DFT results

Task: estimate the r²SCAN result for hexagonal GaMnNd$_{3}$S$_{7}$ [P6$_{3}$, No. 173].
Answer: average frequency weighted by the Nd partial VDOS 105 cm^-1, average frequency weighted by the Mn partial VDOS 144 cm^-1, average frequency weighted by the Ga partial VDOS 187 cm^-1 and average frequency weighted by the S partial VDOS 235 cm^-1

Q: What does r²SCAN give for MnSc2S4 [Fd-3m]?
A: The average frequency weighted by the Mn partial VDOS is 162 cm^-1, the average frequency weighted by the Sc partial VDOS is 209 cm^-1 and the average frequency weighted by the S partial VDOS is 240 cm^-1.

Task: estimate the r2SCAN+U result for CrNbF6 [P-1].
Answer: average frequency weighted by the Cr partial VDOS 236 cm^-1, average frequency weighted by the Nb partial VDOS 244 cm^-1 and average frequency weighted by the F partial VDOS 282 cm^-1

Q: What does r2SCAN+rVV10 give for monoclinic Br$_{4}$OsY$_{4}$ [C2/c, No. 15]?
A: The average frequency weighted by the Y partial VDOS is 149 cm^-1, the average frequency weighted by the Os partial VDOS is 130 cm^-1 and the average frequency weighted by the Br partial VDOS is 104 cm^-1.

Q: What does r2SCAN+rVV10 give for monoclinic rubidium tetrachloroaurate(III) [C2/c, No. 15]?
A: The average frequency weighted by the Rb partial VDOS is 68 cm^-1, the average frequency weighted by the Au partial VDOS is 115 cm^-1 and the average frequency weighted by the Cl partial VDOS is 181 cm^-1.

Q: What does r²SCAN give for orthorhombic AlPtSc [Pnma, No. 62]?
A: The average frequency weighted by the Sc partial VDOS is 191 cm^-1, the average frequency weighted by the Pt partial VDOS is 100 cm^-1 and the average frequency weighted by the Al partial VDOS is 281 cm^-1.

Q: What does r2SCAN+U give for trigonal CaCl$_{6}$KU [P$\bar{3}$1c, No. 163]?
A: The average frequency weighted by the K partial VDOS is 98 cm^-1, the average frequency weighted by the Ca partial VDOS is 184 cm^-1, the average frequency weighted by the U partial VDOS is 80 cm^-1 and the average frequency weighted by the Cl partial VDOS is 141 cm^-1.

Q: What does r²SCAN give for CsPuTeO6 [Imma]?
A: The average frequency weighted by the Cs partial VDOS is 42 cm^-1, the average frequency weighted by the Pu partial VDOS is 153 cm^-1, the average frequency weighted by the Te partial VDOS is 250 cm^-1 and the average frequency weighted by the O partial VDOS is 396 cm^-1.

Task: estimate the r²SCAN result for orthorhombic Cu$_{2}$S$_{2}$Se$_{2}$SiZn [Fmm2, No. 42].
Answer: average frequency weighted by the Cu partial VDOS 122 cm^-1, average frequency weighted by the Zn partial VDOS 138 cm^-1, average frequency weighted by the Si partial VDOS 361 cm^-1, average frequency weighted by the Se partial VDOS 168 cm^-1 and average frequency weighted by the S partial VDOS 279 cm^-1

Task: estimate the r2SCAN+rVV10 result for Bi2In3S7 [Cmc21].
Answer: average frequency weighted by the Bi partial VDOS 72 cm^-1, average frequency weighted by the In partial VDOS 101 cm^-1 and average frequency weighted by the S partial VDOS 197 cm^-1

Task: estimate the r2SCAN+U result for FeAlTeO6 [P-31c].
Answer: average frequency weighted by the Fe partial VDOS 223 cm^-1, average frequency weighted by the Al partial VDOS 425 cm^-1, average frequency weighted by the Te partial VDOS 264 cm^-1 and average frequency weighted by the O partial VDOS 498 cm^-1

Q: What does r²SCAN give for monoclinic Mo$_{2}$O$_{7}$Zn [P2$_{1}$, No. 4]?
A: The average frequency weighted by the Zn partial VDOS is 176 cm^-1, the average frequency weighted by the Mo partial VDOS is 292 cm^-1 and the average frequency weighted by the O partial VDOS is 438 cm^-1.

Q: What does r2SCAN+U give for tetragonal AlFeO$_{6}$Sr$_{2}$ [P4/mmm, No. 123]?
A: The average frequency weighted by the Sr partial VDOS is 140 cm^-1, the average frequency weighted by the Fe partial VDOS is 297 cm^-1, the average frequency weighted by the Al partial VDOS is 342 cm^-1 and the average frequency weighted by the O partial VDOS is 379 cm^-1.

Q: What does r2SCAN+rVV10 give for monoclinic Be$_{2}$MgTe$_{3}$ [Cc, No. 9]?
A: The average frequency weighted by the Mg partial VDOS is 244 cm^-1, the average frequency weighted by the Be partial VDOS is 411 cm^-1 and the average frequency weighted by the Te partial VDOS is 110 cm^-1.

Q: What does r2SCAN+rVV10 give for monoclinic La$_{4}$N$_{2}$S$_{3}$ [C2/m, No. 12]?
A: The average frequency weighted by the La partial VDOS is 127 cm^-1, the average frequency weighted by the N partial VDOS is 407 cm^-1 and the average frequency weighted by the S partial VDOS is 198 cm^-1.

Q: What does r²SCAN give for orthorhombic Ca$_{2}$CuF$_{6}$ [Cmce, No. 64]?
A: The average frequency weighted by the Ca partial VDOS is 229 cm^-1, the average frequency weighted by the Cu partial VDOS is 217 cm^-1 and the average frequency weighted by the F partial VDOS is 284 cm^-1.

Task: estimate the r2SCAN+rVV10 result for monoclinic Cd$_{2}$Se$_{3}$TeZn$_{2}$ [C2, No. 5].
Answer: average frequency weighted by the Cd partial VDOS 100 cm^-1, average frequency weighted by the Zn partial VDOS 143 cm^-1, average frequency weighted by the Te partial VDOS 117 cm^-1 and average frequency weighted by the Se partial VDOS 153 cm^-1

Q: What does r2SCAN+U give for triclinic BaF$_{8}$FeSn$_{2}$ [P$\bar{1}$, No. 2]?
A: The average frequency weighted by the Ba partial VDOS is 88 cm^-1, the average frequency weighted by the Fe partial VDOS is 196 cm^-1, the average frequency weighted by the Sn partial VDOS is 132 cm^-1 and the average frequency weighted by the F partial VDOS is 231 cm^-1.

Task: estimate the r²SCAN result for Li3GaN2 [Ia-3].
Answer: average frequency weighted by the Li partial VDOS 453 cm^-1, average frequency weighted by the Ga partial VDOS 228 cm^-1 and average frequency weighted by the N partial VDOS 478 cm^-1

Q: What does r2SCAN+rVV10 give for LiNO2·H2O [No. 14]?
A: The average frequency weighted by the Li partial VDOS is 383 cm^-1, the average frequency weighted by the N partial VDOS is 684 cm^-1, the average frequency weighted by the H partial VDOS is 1706 cm^-1 and the average frequency weighted by the O partial VDOS is 423 cm^-1.

Q: What does r2SCAN+rVV10 give for Ag2ScAlSe4 [#31]?
A: The average frequency weighted by the Ag partial VDOS is 73 cm^-1, the average frequency weighted by the Sc partial VDOS is 219 cm^-1, the average frequency weighted by the Al partial VDOS is 306 cm^-1 and the average frequency weighted by the Se partial VDOS is 143 cm^-1.

Task: estimate the r²SCAN result for ordered inverse spinel dimagnesium titanate.
Answer: average frequency weighted by the Mg partial VDOS 340 cm^-1, average frequency weighted by the Ti partial VDOS 314 cm^-1 and average frequency weighted by the O partial VDOS 458 cm^-1

Q: What does r2SCAN+U give for rhombohedral CoO$_{8}$Se$_{2}$Sr [R$\bar{3}$, No. 148]?
A: The average frequency weighted by the Sr partial VDOS is 87 cm^-1, the average frequency weighted by the Co partial VDOS is 199 cm^-1, the average frequency weighted by the Se partial VDOS is 338 cm^-1 and the average frequency weighted by the O partial VDOS is 447 cm^-1.

Q: What does r2SCAN+rVV10 give for triclinic Au$_{2}$F$_{8}$Sn [P$\bar{1}$, No. 2]?
A: The average frequency weighted by the Au partial VDOS is 135 cm^-1, the average frequency weighted by the Sn partial VDOS is 208 cm^-1 and the average frequency weighted by the F partial VDOS is 314 cm^-1.

Q: What does r2SCAN+rVV10 give for Ba2H2Se [P-3m1]?
A: The average frequency weighted by the Ba partial VDOS is 87 cm^-1, the average frequency weighted by the H partial VDOS is 680 cm^-1 and the average frequency weighted by the Se partial VDOS is 113 cm^-1.

Q: What does r²SCAN give for L12 Fe$_{3}$Ga?
A: The average frequency weighted by the Fe partial VDOS is 211 cm^-1 and the average frequency weighted by the Ga partial VDOS is 189 cm^-1.

Q: What does r²SCAN give for eta-carbide CNb$_{4}$Ni$_{2}$?
A: The average frequency weighted by the Nb partial VDOS is 182 cm^-1, the average frequency weighted by the Ni partial VDOS is 183 cm^-1 and the average frequency weighted by the C partial VDOS is 605 cm^-1.

Q: What does r²SCAN give for δ-AuSn [P6$_{3}$/mmc, No. 194]?
A: The average frequency weighted by the Au partial VDOS is 76 cm^-1 and the average frequency weighted by the Sn partial VDOS is 99 cm^-1.

Q: What does r2SCAN+rVV10 give for InSbS [Cm]?
A: The average frequency weighted by the In partial VDOS is 114 cm^-1, the average frequency weighted by the Sb partial VDOS is 122 cm^-1 and the average frequency weighted by the S partial VDOS is 214 cm^-1.

Q: What does r2SCAN+U give for FeGaRuO6 [P-31c]?
A: The average frequency weighted by the Fe partial VDOS is 195 cm^-1, the average frequency weighted by the Ga partial VDOS is 212 cm^-1, the average frequency weighted by the Ru partial VDOS is 261 cm^-1 and the average frequency weighted by the O partial VDOS is 443 cm^-1.

Q: What does r²SCAN give for monoclinic Ga$_{2}$MgO$_{6}$Te [C2/c, No. 15]?
A: The average frequency weighted by the Mg partial VDOS is 308 cm^-1, the average frequency weighted by the Ga partial VDOS is 248 cm^-1, the average frequency weighted by the Te partial VDOS is 181 cm^-1 and the average frequency weighted by the O partial VDOS is 452 cm^-1.

Task: estimate the r²SCAN result for orthorhombic Ba$_{3}$Ge$_{2}$Mg [Ibam, No. 72].
Answer: phonon band centre 105 cm^-1, Debye temperature from the mean phonon frequency 201 K, width of the largest phonon bandgap 19 cm^-1, ZPE 19.5 meV atom⁻¹ and constant-volume specific heat capacity at 298 K 0.251 J/(g K)